DFT results

r2SCAN+rVV10 gives LaPtBi in P63mc a DOS at the Fermi level of 0.11 per eV per atom.